Calculated properties

Calculations on the etch step (*O)3SiCl + Cl2(g) → (*O)2SiCl2 + *OCl (Cl2 breaking the Si-O back bond) on α-cristobalite SiO₂(101) slab terminated by 4.9 single Si–OH groups per nm² of surface (1.63 nm² slab model) with HSE06-D3(BJ)//r2SCAN+rVV10 with a CCSD(T) cluster correction (remark: r2SCAN+rVV10 missed its lab check on barriers; a lower path may exist) yield an activation barrier (from the adsorbed state) of 3.53 eV, a transition-state energy (relative to the separated reactants) of 3.18 eV, a reverse barrier of 0.95 eV and an overall barrier (largest rise from any state to a later one) of 3.53 eV. With r2SCAN on r2SCAN+rVV10 geometries, we obtain for the reaction Ta-O + H2 → Ta-H + H-O of one molecule with one Ta-O bond in glassy Ta₂O₅ (for the bond with the lowest-energy transition state found) (remark: barely checked against measurements; a learned potential made the glass; probably about 0.2 eV too low, to judge by coupled cluster on molecules; the search is unsure in glasses with a metal; reducing the cations instead may be far more favourable; the attacked bond doesn't fully break) an activation barrier (from the molecule's lowest state beside the bond) of 0.74 eV. Calculations on the reaction SiMe3(NMe2) → C5H14NSi* + H* (by C-H scission; SiMe3(NMe2) = (dimethylamino)trimethylsilane) on bare Ir(111) surface (slab cell with a surface area of 1.02 nm²) with RPBE//r2SCAN+rVV10 (remark: r2SCAN+rVV10 missed its lab check on barriers) yield an activation barrier (from the adsorbed state) of 0.74 eV and a transition-state energy (relative to the separated reactants) of 1.41 eV. With HSE06-D3(BJ)//r2SCAN+rVV10 with a ωB97M-V cluster correction, we obtain for the reaction N-H* + MoCl5 → N-MoCl4* + HCl (first ligand exchange) on (0001) surface of β-Si₃N₄ covered by 6.0 NH₂ and 6.0 NH per nm² (lateral cell area of 1.50 nm²) (remark: r2SCAN+rVV10 missed its lab check on barriers; a lower path may exist) an activation barrier (from the adsorbed state) of 0.22 eV, a transition-state energy (relative to the separated reactants) of -1.23 eV and a reverse barrier (from an intermediate) of 0.47 eV.